[r2SCAN on HSE06 geometries] hexagonal lanthanum sesquioxide in #164, F–Zr defect pair (FO–ZrLa), charge -1, spin 1/2, on the O site with 6 La at a mean 2.73 Å, about C1 symmetry, nucleus: La with 7 O at 2.30 to 2.92 Å, 3.68 Å from the atom with the most spin (remark: the cell is far too small for this state; the isotropic part lacks core polarization): ¹³⁹La isotropic hyperfine coupling constant = 8.92 MHz, ¹³⁹La dipolar hyperfine term A_dip (A∥ = A_iso + 2A_dip) = 6.86 MHz